Calculations on an O atom (bonded to 1 In, 1 Ga and 1 Zn; 3.19 Å from the defect) at interstitial H (charge -1; as H on metal; nearest metals Zn at 1.7 Å, Zn at 1.7 Å, Zn at 2.6 Å, Zn at 2.8 Å and Zn at 3.3 Å) in InGaZnO₄ in the amorphous phase with HSE06 on r²SCAN geometries (remark: such values missed their lab check; a learned potential made the glass; usually not the lowest form at this charge; includes a lasting rearrangement of the glass) yield a quadrupole coupling C_Q of ¹⁷O of 4.72 MHz.